Calculated properties

SnSSe in No. 156, P$_\text{S}$ center (site 2 of 3), 1 in 12 | PBE+D3(BJ) (remark: doubtful: the moment doesn't fit the electron count, so bands are partly filled on this k-mesh) | cell spin magnetic moment 0.778 μB | largest single-site spin moment (m$_{max}$) 0.183 μB
demicheleite-(I) (BiSI) in No. 62, neutral V$_\text{Bi}$ center, 24-atom cell | PBEsol+D3(BJ) (remark: doubtful: it relaxed to a cell whose proportions differ from the given one's by over 8%) | cell spin magnetic moment 0.850 μB | largest single-site spin moment (m$_{max}$) 0.223 μB
CoNiAl$_2$ in No. 10, Cu$_\text{Ni}$ center, 12.5% Cu | DFT-PBE (remark: doubtful) | cell spin magnetic moment 5.877 μB
LiSrTiH$_6$ in No. 216, Ni$_\text{Li}$ center, 1 in 4 | DFT-PBE (remark: doubtful: the moment doesn't fit the electron count, so bands are partly filled on this k-mesh) | cell spin magnetic moment 6.417 μB | largest single-site spin moment (m$_{max}$) 1.011 μB
BaPbTi$_2$O$_6$ in No. 107, N$_\text{O}$ center (next to 2 Ti), 1 in 24 | DFT-PBEsol | cell spin magnetic moment 1 μB | largest single-site spin moment (m$_{max}$) 0.506 μB
KPd$_2$O$_3$ in No. 166, Sr$_\text{K}$ center, 1 in 8 | DFT-r2SCAN | cell spin magnetic moment 1 μB | largest single-site spin moment (m$_{max}$) 0.194 μB
ordered Cd$_{0.75}$Zn$_{0.25}$Te$_{0.5}$Se$_{0.5}$ in No. 35, neutral V$_\text{Zn}$ center, 32-atom cell | DFT-PBE (remark: doubtful: the moment doesn't fit the electron count, so bands are partly filled on this k-mesh) | cell spin magnetic moment 0.738 μB | largest single-site spin moment (m$_{max}$) 0.106 μB
monoclinic HfO$_2$, Ta$_\text{Hf}$ center, 12.5% Ta | DFT-PBE | cell spin magnetic moment 1 μB
ferroelectric LiTaO$_3$, neutral Ta$_\text{Li}$ center, 40-atom cell | SCAN | cell spin magnetic moment 2 μB | largest single-site spin moment (m$_{max}$) 0.704 μB
Li2TaNbO6 in R3, neutral Nb vacancy, 40-atom cell | DFT-r2SCAN | cell spin magnetic moment 5 μB | largest single-site spin moment (m$_{max}$) 0.877 μB
InGa3Te2Se2 in P3m1, Pb substituting for Ga (next to 1 Ga and 3 Te), 1 in 12 | PBE+D3(BJ) (remark: doubtful: the moment doesn't fit the electron count, so bands are partly filled on this k-mesh) | cell spin magnetic moment 0.555 μB | largest single-site spin moment (m$_{max}$) 0.078 μB
vacancy-ordered double perovskite Rb$_2$SnCl$_6$ in No. 225, neutral Cl$_\text{Sn}$ center, 36-atom cell | PBE+D3(BJ) | cell spin magnetic moment 1 μB | largest single-site spin moment (m$_{max}$) 0.406 μB
beta-NaFeO2-type MgSiN$_2$, Ga$_\text{Si}$ center, 1 in 8 | RPBE (remark: doubtful: the moment doesn't fit the electron count, so bands are partly filled on this k-mesh) | cell spin magnetic moment 0.852 μB | largest single-site spin moment (m$_{max}$) 0.118 μB
spinel CdAl$_2$O$_4$, Ga$_\text{Cd}$ center, 1 in 8 | DFT (LDA) (remark: doubtful) | cell spin magnetic moment 0.000 μB | largest single-site spin moment (m$_{max}$) 0.000 μB
LiNbO3-type ZnTiO$_3$ in No. 161, Al$_\text{Zn}$ center, 12.5% Al | PBE+rVV10L | cell spin magnetic moment 0.999 μB | largest single-site spin moment (m$_{max}$) 0.207 μB
MgCdZn$_4$O$_6$ in No. 146, neutral V$_\text{Zn}$ center (site 1 of 2), 24-atom cell | PBEsol+D3 (remark: doubtful: the moment doesn't fit the electron count, so bands are partly filled on this k-mesh) | cell spin magnetic moment 1.789 μB | largest single-site spin moment (m$_{max}$) 0.386 μB